Formula; System; Functional; Remark; Result
Mo-Mo contact between bcc (110) faces with interfacial C at 7.1 at/nm²; listed from the bottom up, close-packed rows parallel; r2SCAN meta-GGA; an idealized interface; "mean Bader charge of the interlayer's C atoms -1.50 e; shortest C-Mo distance 2.05 Å"
the C11b MoSi2(110) / 11.3 C atoms per nm² / C11b MoSi2(110) junction; listed from the bottom up, close-packed rows parallel; r2SCAN meta-GGA; "an idealized interface; a lower structure may exist"; "mean Bader charge of the interlayer's C atoms -1.17 e; shortest C-Si distance 1.84 Å; shortest C-Mo distance 2.18 Å"
the bcc Mo(110) / 7.2 C atoms per nm² / hcp Ru(0001) junction; listed from the bottom up, matched at 14:15 surface cells, strained by up to 1.4%, each crystal's close-packed rows turned from the last one's by 11°; r2SCAN meta-GGA; "an idealized interface; a lower structure may exist"; "mean Bader charge of the interlayer's C atoms -1.50 e; shortest C-Mo distance 2.02 Å; shortest C-Ru distance 3.12 Å"
the B20 CoSi(001) / 7.8 C atoms per nm² / B20 CoSi(001) junction; listed from the bottom up, close-packed rows parallel; r2SCAN meta-GGA; "an idealized interface; a lower structure may exist"; "mean Bader charge of the interlayer's C atoms -0.53 e; shortest C-Si distance 2.00 Å; shortest C-Co distance 1.82 Å"
two CsCl-type NiAl(110) electrodes joined by 3.4 C atoms per nm²; listed from the bottom up, close-packed rows parallel; r2SCAN meta-GGA; an idealized interface; "mean Bader charge of the interlayer's C atoms -0.79 e; shortest C-Al distance 2.22 Å; shortest C-Ni distance 2.00 Å"